According to EAM (force field), trigonal Al3Ag2Co in #156 (remark: doubtful: it relaxed to a cell whose proportions differ from the given one's by over 8%) has a bulk modulus of 102 GPa. At the PET-OMat-S+D3(BJ) (machine-learned potential) level, cubic InSb in #216 (constrained to the GaSb lattice) shows a bulk modulus of 104 GPa. Experiment gives unstrained InSb (F-43m) a bulk modulus of 46.5 GPa (300 K, from single-crystal elastic constants).